First-principles data

| Formula | Space group | Theory | Remark | ΔE$_{mix}$ vs. Cm In$_2$Ga$_2$AlSb$_5$ and Cm In$_2$Ga$_2$AlAs$_5$ [meV atom⁻¹] |
|---|---|---|---|---|
| In$_2$Ga$_2$AlSb$_2$As$_3$ | Cm | PBEsol+D3(BJ) | doubtful: it includes the strain energy of another functional's geometry | 3.402 |